β-Si3N4, C_Si-C_Si, charge -4, C1 but nearly Cs symmetry, further mode above the host's phonon bands: the only one calculated, largest on an N with 2 Si as neighbours
functional: r2SCAN
remark: the structure may be metastable in r2SCAN; the defect has a further local mode, which wasn't calculated
harmonic wavenumber: 1268 cm-1

otherwise hydrogen-terminated Si(110) surface, band of the Si-Cl stretch of Cl bonded to Si (2 modes per cell) at the reacting site after the step SiH2Cl2(g) → SiH2Cl* + Cl* (at two bonded surface atoms (bare Si and bare Ge)), supercell cross-section 1.3 nm²
functional: r²SCAN+rVV10
remark: the product may have lower forms
harmonic wavenumber (intensity-weighted mean): 529 cm-1
harmonic wavenumber with D in place of H: 524 cm-1

amorphous SiO2 with 4.1 OH per nm², band of the bend of OH bonded to Si (mixed with the antisymmetric Si-O stretch of O bonded to two Si; the lower in wavenumber of 2 such; one mode per cell) at the reacting site before the step O-H* + O-SiMe2(NMe2)* → (O)2SiMe2* + HNMe2 (earlier: SiMe2(NMe2)2 binds at O-H and loses NMe2 as HNMe2), 1.5 nm² cell
functional: PBEsol
remark: such values missed their lab check in r2SCAN+rVV10; one small patch, and a learned potential made the glass
harmonic wavenumber: 1120 cm-1

amorphous InGaZnO4 with 6.9 OH per nm², band of the O-H stretch of hydrogen-bonded OH bonded to Ga and In (one mode per cell) at the reacting site after the step O-H* + O-MoO2Cl* → (O)2MoO2* + HCl (earlier: MoO2Cl2 binds at O-H and loses Cl as HCl), 1.2 nm² cell
functional: rev-vdW-DF2
remark: such values missed their lab check in r2SCAN+rVV10; one small patch, and a learned potential made the glass; the product may have lower forms
harmonic wavenumber: 3294 cm-1

zincblende GaP (F-43m, no. 216), O_P-O_P, charge +2, C2v symmetry, local vibrational mode: the 2nd highest of 6 found about its light atoms, shared by the defect's O and O
functional: PBEsol at r²SCAN's lattice
harmonic wavenumber (64-site cell, one k-point): 414 cm-1

cubic Y2O3 (Ia-3), Al on Y's site next to F on O's site, charge -1, C1 symmetry, local vibrational mode: the highest of 2
functional: r2SCAN
remark: its lab check passed, but had no case like this; the structure may be metastable in r2SCAN
harmonic wavenumber: 659 cm-1

amorphous HfO2 surface with 6.7 OH groups per nm², band of the O-H stretch of OH bonded to two Hf (2 modes per cell) at the reacting site before the step O-H* + MoO2Cl2 → O-MoO2Cl* + HCl, supercell cross-section 1.2 nm²
functional: PBEsol
remark: such values missed their lab check in r2SCAN+rVV10; one small patch, and a learned potential made the glass
harmonic wavenumber (intensity-weighted mean): 3697 cm-1

2H-WS2, H_i-V_W, 2H polytype, at the measured lattice, charge -2, Cs symmetry, local vibrational mode: the 2nd highest of 3, a bend or wag of H across its bond to S
functional: RPBE
harmonic wavenumber: 684 cm-1